DFT results

* O vacancy near the amorphous-Al₂O₃/bixbyite-In₂O₃(001) interface, 1.9 Å into the amorphous Al2O3 from interface 1: HISS (remark: one site in one model; one charge is only metastable; includes a wider rearrangement of the stack; a lower structure may be missing; the same calculation in HSE06 missed its lab check) thermodynamic charge transition level ε(+2/0) above the valence-band maximum of bixbyite In₂O₃ 5.11 eV